Computed values

## ScZr2Ni2 in R-3, #148, (10-10) surface, no spin
r²SCAN results
surface formation energy: 1.6 J/m²

## Sc6HfNb5O24 in P-1, #2
HSE06 results
theoretical band gap E_g: 0.2 eV

## LaPt3Be2 in P6/mmm
r²SCAN results
mass density: 13.14 g/cc
ΔE vs. competing phases: -39 meV per atom
cohesive energy: 5.78 eV atom⁻¹
density of states at the Fermi level: 0.30 per eV per atom

## Co2RuAl2Te in P4/nmm, #129
r²SCAN results
total magnetic moment per atom: 0.0 μB/atom

## Zr3InN in Cmcm, #63, (011) surface
r²SCAN results
surface formation energy: 1.7 J/m²

## LiAlZr6I12 in R-3
r²SCAN+rVV10 results
theoretical band gap E_g: 0.2 eV

## Y2BiN in P4/nmm, #129
r²SCAN results
E_f: -1.5 eV atom⁻¹

## Mg3In6SnTe6I8 in P3m1, #156
r²SCAN+rVV10 results
E_f: -0.7 eV atom⁻¹